Calculated properties

DFT-r2SCAN gives a neutral N monovacancy (V_N) in ScAc2N3 (space group C2/c) a change of the net moment by a vacancy of 1 μB.

DFT-r2SCAN gives the (11-20) PtK2C2 surface (space group P-3m1) a surface energy of 0.41 J/m².

DFT-r2SCAN predicts that interstitial He in Lu4Zr2Nb4GeC8 (space group P2/m) has a change of the cell's net moment with one He atom added of 1.33 μB.

In experiments on MgGeO3 (ilmenite, R-3), the density is 4.97 g/cm³. DFT-r2SCAN gives MgGeO3 (magnesium metagermanate) (space group C2/m) a density of 4.44 g/cm³, an energy above competing phases of 8 meV/atom and a cohesive energy of 5.17 eV/atom.

DFT-r2SCAN gives the (151) surface of AcInGe (space group Cmcm) a work function of 3.02 eV.

Measurements on SiC (P63mc) find a hole mass of 1 m_e (6H, single overall value) and an electron mass of 0.61 m_e (6H). a calculation of effective masses (r2SCAN on HSE06's structure, without spin-orbit coupling) gives 6H-silicon carbide (space group P6_3mc) a density-of-states mass of the electrons of 1.87 mₑ, a density-of-states mass of the holes of 2.40 mₑ, a mean hole mass of 1.20 mₑ, an electrons' least distance to the next band, among the states near their edge of 0.00 eV, an electron mass in the lightest direction of 0.36 mₑ and an electron mass in the heaviest direction of 2.03 mₑ.

DFT-r2SCAN predicts that Co3Rh8Ge4 (space group P4/mmm) has a net magnetic moment of 0.52 μB per atom.

HSE06 without spin-orbit coupling, at 300 K predicts that Be3MgTe4 (space group Pmn2_1) (carriers: holes) has a density-of-states mass of the holes in HSE06 without spin-orbit coupling of 0.76 mₑ.